Computed values

Q: What does DFT-r2SCAN give for the Ir$_{i}^{×}$ defect in Ir3 Sc5 (space group P$\bar{1}$) (32-atom cell)?
A: The density of states within about 0.4 eV of the Fermi level is 0.588 states/eV per atom.

Task: estimate the DFT-r2SCAN result for As4 Ca2 Ni1 Pd1 (space group Pm).
Answer: volume 19.8 Å³ per atom